Computed values

Crystal; Symmetry; System; Functional; Remark; Result
monoclinic ZrO2; P21/c, no. 14; C-for-O substitution, q = +2, S = 1, 3-coordinate O site, mean O–Zr distance 2.09 Å, near-C1 symmetry; PBEsol on HSE06 geometries; "this charge is never the stable one; the ground state is unsure"; "N↑ − N↓ summed over all C atoms 1.10 electrons; N↑ − N↓ summed over all O atoms 0.57 electrons; N↑ − N↓ summed over all Zr atoms 0.33 electrons"
aqueous reaction H2O + H10O7Si5 (SMILES O[Si]1(O)O[SiH2]O[SiH2]O[SiH2]O[SiH2]O1) → Si(OH)3(OSiH2OSiH2OSiH2OSiH2OH); -; 1 M undissociated species in pure water, implicit solvent only; DLPNO-CCSD(T)/CBS//B3LYP-D4 plus ωB97M-V/SMD solvation; checked against only a few measurements; Gibbs free energy of reaction at 25 °C 28.8 kJ/mol